Computed values

compound	space group	method	remark	result
Sr2BaAs2	P-3m1	GGA-PBEsol	doubtful	directionally averaged hole effective mass (harmonic mean) 0.590 m_0
KNa2PO4	I-42m	DD-RSH-CAM	-	calculated lowest direct band-gap energy E_dir 9.343 eV
GaAuTeSe	I212121	mBJ	-	calculated band gap E_g 0.23 eV
AgSrSi3	I4mm	GGA-PBEsol	-	lowest ω_opt(Γ) (< 0 if imaginary) 104.2 cm^-1